First-principles data

| compound | space group | case | method | remark | result |
|---|---|---|---|---|---|
| interstitial Si near the interface of Si4O5N2 on Si(001) | - | 0.3 Å into the amorphous Si4O5N2 from interface 1, bonded to 1 N + 3 Si at charge +2, bonded to 1 O + 2 Si at charge -2, Fermi level at the VBM of Si, against Si | HSE06 | one site in one model; not checked against measurements | E^f (q = 0) 0.64 eV |
| water-induced Si–Si bond scission in the SiF₃-SiH₂F cluster model of silicon in aqueous solution | - | associative reaction in pure water with 3 more waters included explicitly | PBE0-D3(BJ)/SMD//B3LYP-D4 | this method missed its lab check | Gibbs energy of activation at 25 °C taken as the largest increase from the reactants or any preceding minimum 82.8 kJ/mol; log10 of the reaction rate per bond in 1/s from the Eyring equation for pure water at 25 °C -1.7 |
| Hf₀.₂₅Zr₀.₇₅O₂ (polar orthorhombic Pca2₁) doped with Al on 6.25% of the cation sublattice and charge-balanced by vacancies on 1.56% of O sites | - | zero stress, one Zr₂₃Hf₇Al₂O₆₃ special quasirandom structure (SQS) | r²SCAN | not checked against measurements | lattice constant a 5.269 angstrom; lattice parameter b 5.043 angstrom; c-axis lattice constant 5.074 angstrom |
| reaction Ru(hfac)2(CO)2* → Ru(hfac)(CO)2* + hfac* on Ru(0001) precovered with 3.8 CO per nm² | - | 1.59 nm² cell, hfac: hexafluoroacetylacetonate | harmonic transition-state theory on r²SCAN+rVV10//rev-vdW-DF2 | the same calculation in rev-vdW-DF2 missed its lab check on clean surfaces' barriers; a lower path may have been missed; DFT didn't follow the whole path; an earlier saddle may be higher; may be too fast, as any rise to the separated fragments isn't counted | base-10 logarithm of the forward reaction rate constant in s⁻¹ at 200 °C 8.4; base-10 logarithm of the forward reaction rate constant in s⁻¹ at 300 °C 9.5; base-10 logarithm of the forward reaction rate constant in s⁻¹ at 400 °C 10.2; log10 of the reactive sticking coefficient at 300 °C, neglecting site blocking by the layer 0.0 |
| monoclinic gallium oxide | - | S substituting for O adjacent to a vacancy on the Ga sublattice, Ga site: 4-fold O coordination, mean distance 1.84 Å, O site: 3-fold Ga coordination, mean distance 1.87 Å, net moment 1 μB (q = +2) and 0 μB (q = +1), metastable geometry for q = +1 | HSE06 | it has rearranged away from the named sites; one charge is never the lowest (negative U); the same atoms are lower as another defect; the host also self-traps holes; such values missed their lab check | emission FWHM at 0 K for hole capture in charge state +1 0.53 eV |
| GeSe₂ glass | - | one triplet O2 molecule, most stable site in a single supercell, center 3.32 Å from the nearest unperturbed host atom, shortest guest–host distance d(O–Se) = 3.17 Å, static | r²SCAN+rVV10 | a learned potential made the glass; the search can miss sites where the gas takes an electron or reacts | net charge of the molecule from Bader analysis -0.10 e; retained fraction of the free molecule's spin moment, m/m_free 0.97; intramolecular bond length 1.232 angstrom; maximum atomic displacement of the glass 0.13 angstrom; distortion energy of the glass matrix 0.01 eV |
| Ta_i in amorphous Si₂N₂O | - | q = +3, midgap Fermi level, mean over the most stable site in each supercell | r²SCAN+rVV10 on r²SCAN geometries | not checked against measurements; a learned potential made the glass; the guest binds to a flaw of the glass in some cells | heat of solution relative to bulk Ta 4.56 eV; insertion energy relative to an isolated Ta atom -3.75 eV |
| [La(C₂O₄)(OH)(H₂O)₅]⁰(aq) | - | distorted dodecahedral, singlet, ligand bound by 2 carboxyl O; ligand, in any protonation state: oxalate | ωB97M-V/SMD//B3LYP-D4 with no outer waters | - | highest occupied MO energy -9.544 eV; lowest unoccupied MO energy (orbital may be spatially diffuse) 0.397 eV; implicit solvation energy -472.5 kJ/mol; electric dipole moment 36.28 D |
| a-In–Ga–Zn–O with cation ratio In:Ga:Zn = 2:3:1 | - | O atom (bonded to 2 In and 1 Ga; 3.45 Å from the defect) at interstitial H (charge +1; as a hydroxyl; nearest metals Zn at 2.5 Å, Ga at 2.6 Å, In at 2.6 Å, In at 2.7 Å and In at 2.7 Å) | LAK on r²SCAN geometries | such values missed their lab check; a learned potential made the glass | ¹⁷O quadrupole coupling constant (C_Q) 4.83 MHz |
| diamond(100)-(2×1), with one H on each dimer atom, after replacing 4.0 H per nm² by F | - | periodic surface cell, 1.01 nm² in area | r²SCAN+rVV10 | - | Q_Bader (mean) of added F bound to 1 C -0.69 e; mean F-C bond distance for added F coordinated to 1 C 1.396 angstrom |
| tetragonal zirconium silicate | No. 141 | N substituting for O adjacent to N substituting for O, charge +1, spin 1/2, about C1 symmetry, nucleus: Zr with 6 O at 2.06 to 2.42 Å and 2 N at 2.16 to 2.25 Å, 2.16 Å from the atom with the most spin | PBEsol on HSE06 geometries | a lower, rearranged state exists; the isotropic part is numerically unsure by about 3 MHz; the isotropic part lacks core polarization | ⁹¹Zr Fermi contact term A_iso 7.37 MHz |
| orthorhombic hafnium oxide | No. 29 | F substituting for O adjacent to N substituting for O, charge -1, spin 1/2, on the O site with 3 Hf at a mean 2.10 Å and the O site with 4 Hf at a mean 2.18 Å, about C1 symmetry, nucleus: Hf with 6 O at 2.07 to 2.42 Å and 1 F at 2.15 Å, with the most spin | PBEsol on HSE06 geometries | hardly checked against measurements for such a metal; this charge is never the stable one; the electron may be partly the host's own; the orbital term is left out, and may be large; the isotropic part lacks core polarization | isotropic hyperfine coupling constant of ¹⁷⁷Hf 3.88 MHz; ¹⁷⁷Hf anisotropic hyperfine parameter b (A∥ = a + 2b) 6.67 MHz |
| W(CO)₆/In₀.₅Ga₀.₅As(110) adsorption system with a bare substrate | - | adsorbed as the whole molecule, 0.69 per square nanometre | r²SCAN+rVV10 | the alloy is an ordered stand-in | minimum O-In distance between adsorbate O and surface In 2.74 angstrom; largest change in W-C bond length on adsorption -0.023 angstrom; largest change in C-O bond length on adsorption 0.010 angstrom |
| NH₂/NH₃-terminated AlN(0001) (3:1 ratio, all surface Al atoms capped) | - | band of the wag of NH2 bonded to Al (mixed with the torsion of NH3 bonded to Al; torsion of NH2 bonded to Al; the 4th highest in wavenumber of 4 such; 2 modes per cell), computational cell 1.0 nm² in area | r²SCAN+rVV10 | the slab has an unscreened polarization field | harmonic freq. (intensity-weighted avg.) 561 1/cm |
| rutile SnO₂(110) hydroxylated to 4.7 terminal OH and 4.7 bridging OH per nm² | - | surface O atom (bonded to H and Sn, and to Zn of the adsorbate; donating an H bond to O; 0.1 Å above the adsorbate-free surface's top heavy atom) beside the adsorbed product of the step O-ZnEt* + H2O → O-Zn(OH)* + C2H6 (earlier: ZnEt2 binds at O-H and loses Et as C2H6), at a coverage of 0.78/nm² | PBEsol ΔSCF on r²SCAN+rVV10 geometries | its lab check passed, but had no case like this; the product may have lower forms | binding energy E_b of the oxygen 1s level with respect to the vacuum level of the surface without adsorbates (calibrated to one measured line) 537.02 eV; O 1s core-level shift with respect to the substrate line 1.08 eV |
| reaction HfCp2Cl2* + Si* → HfCp2Cl* + SiCl* on Si-terminated HfSi(210) (axes b < c < a) | - | - | r²SCAN+rVV10//rev-vdW-DF2 | this method puts whole depositions too far uphill | reaction energy at infinite separation of the adsorbed species 0.71 eV |